{"compound": "GaAl₃P₂As₂", "space_group": "Pm", "system": "uniaxial strain ∥ [001]: +2.4%", "method": "GW (G0W0@PBE)", "calculated band gap [eV]": 1.85}
{"compound": "MgHfP₂", "space_group": "R-3m", "method": "DFT (LDA)", "V/N [Å^3/atom]": 17.8}
{"compound": "Al3BAs4", "space_group": "P-43m", "method": "r²SCAN+D4", "G_H [GPa]": 55.34, "Hill Young's modulus E_H [GPa]": 137.0, "single-crystal elastic constant C11 [GPa]": 140.3, "single-crystal elastic constant C12 [GPa]": 60.49, "single-crystal elastic constant C44 [GPa]": 68.90}
{"compound": "Cu6GaSn", "space_group": "Pmm2", "system": "+1.6% biaxial strain in the (001) plane, other dimensions held", "method": "WC", "remark": "doubtful: the k-mesh, or the interpolation on it, may be too coarse", "average DOS within approximately ±0.2 eV of the Fermi level [states/eV per atom]": 0.295}